Compound, Space group, Functional, Remark, Formation energy [eV atom⁻¹]
L12 SnPd3, #221, rev-vdW-DF2, doubtful: it includes the strain energy of another functional's geometry, -0.5